{"formula": "Ga₂Ti₂O₇(101̄) surface", "sg": "P2/m, no. 10", "xc": "DFT (r2SCAN)", "ionization energy [eV]": 7.15}